Within r²SCAN+D3(BJ), Sb₃AsS₃ (space group R-3m) (biaxially strained by +1.5% in the (0001) plane) is found to have a lattice strain perpendicular to the (0001) planes of -2.177 %. ordered Cd₀.₇₅Hg₀.₂₅Se (space group Pmm2) was studied in HSEsol, where its calculated band-gap energy equals 0.94 eV. Within AM05, RuAl₂ (space group Fddd) (biaxially strained by +2% in the (001) plane) is found to have a calculated minimum direct band gap of 1.171 eV. Within r²SCAN+D3(BJ), P₄SO₆ (space group P2₁/c) (under 1 GPa pressure) is found to have a harmonic average of the effective mass of holes over crystal directions of 0.852 mₑ. Within DFT (PBEsol), ordered Sn₀.₁₂₅Si₀.₈₇₅ (space group R-3m) is found to have a mean density of states in a window of roughly ±0.4 eV centred on EF of 0.176 states/eV per atom. nickel carbide (space group P6₃22) was studied in DFT-LDA, where its formation energy per atom equals 0.01 eV/atom. Experimentally, Ni3C (R-3c) has a formation enthalpy of 9.2 kcal/mol (298 K). Within HSE06 hybrid DFT, Nb₄Co₃Ni₃Cu₂ (space group Pm) (+1.6% biaxial strain in (001), no Poisson relaxation) is found to have a calculated band-gap energy of 0.00 eV. Within r2SCAN meta-GGA, Ag₂CdGeSeTe₃ (space group Cm) (50% unlike-species pairs, Cm ordering) is found to have a length of lattice vector a of 8.786 angstrom, a b-axis lattice constant of 8.898 angstrom, a unit-cell edge length c of 7.621 angstrom, a mass density of 5.838 g cm⁻³ and a mean nearest-neighbor separation of 2.586 angstrom. ScHfAs (space group P4/nmm) (with the lattice vectors of ScHfSb) was studied in PET-OMAD-S (machine-learned potential), where its elastic modulus C44 equals 38.42 GPa, its Poisson's ratio (Voigt–Reuss–Hill average) equals 0.244, its longitudinal wave velocity of the polycrystalline aggregate equals 3.750 km/s, its polycrystalline transverse sound velocity equals 2.182 km/s and its Debye temperature derived from elastic moduli equals 256.6 K. Within r²SCAN+D3(BJ), CFN (space group Imm2) is found to have a calculated band-gap energy of 6.42 eV. V₃HgN₂ (space group P6₃/mmc) was studied in SevenNet-0 (machine-learned potential), where its B0 equals 175 GPa. Within PET-OMat-S (machine-learned potential), NbRh₂Zn (space group I4/mmm) is found to have an atomic volume of 15.0 A^3/atom. Within MACE-MPA-0 (machine-learned potential), Co₂PtNi₈ (space group C2/m) (remark: without LO-TO splitting) is found to have a maximum zone-center phonon frequency (no LO-TO splitting) of 248 cm⁻¹. Within DFT (PBEsol), Sc₆RuS₂ (space group P-62m) is found to have an atomic volume of 18.2 A^3/atom. Mo₃Pt₃Co₂ (space group Pmm2) was studied in DFT (PBEsol), where its mean density of states in a window of roughly ±0.2 eV centred on EF equals 0.984 states/eV per atom, its spin polarisation of the electronic states near the Fermi level equals -20.64 % and its largest local magnetic moment (spin contribution) equals 1.400 μ_B. Within mBEEF, monoclinic ferrocene (C₁₀H₁₀Fe) (under 2 GPa pressure) is found to have an average electron effective mass of 5.14 mₑ. TiIr₃Ga₂ (space group P4/mmm) (under 5 GPa pressure) was studied in r2SCAN meta-GGA, where its mean density of states in a window of roughly ±0.2 eV centred on EF equals 0.319 states/eV per atom, its Voigt–Reuss–Hill shear modulus equals 105.3 GPa, its Young's modulus (Voigt–Reuss–Hill average) equals 279.7 GPa, its elastic modulus C13 equals 218.8 GPa, its elastic modulus C33 equals 368.2 GPa and its elastic modulus C44 equals 107.4 GPa. HfSn2TiS8 (space group C2/m) (+3.6% biaxial strain in the (001) plane, other dimensions held) was studied in HSE06 hybrid DFT, where its calculated band-gap energy equals 0.73 eV. Hf₂ZrNbO₈ (space group C2/m) was studied in TASK, where its mean density of states in a window of roughly ±0.4 eV centred on EF equals 0.411 states/eV per atom. Within r2SCAN meta-GGA, Ti₃AuIn₂ (space group P4/mmm) (biaxially strained by -1.5% in the (001) plane) is found to have a lattice strain perpendicular to the (001) planes of 1.696 %. RbMgIrCl₆ (space group P312) was studied in DFT (PBEsol) (remark: doubtful), where its average electron effective mass equals 5.38 mₑ. Within DFT (PBEsol), ordered Sn₀.₅Si₀.₅O₂ (space group P312) (biaxially strained by -1.5% in the (0001) plane) is found to have an average electron effective mass of 0.54 mₑ. Within DD-r²SCANH, Lu₂ScAlO₆ (space group C2/m) (uniaxial [010] strain of -1.5%) is found to have a calculated band-gap energy of 6.59 eV. Within HSE06 hybrid DFT, Al₄ZrGeS₁₀ (space group Amm2) is found to have a calculated band-gap energy of 1.41 eV.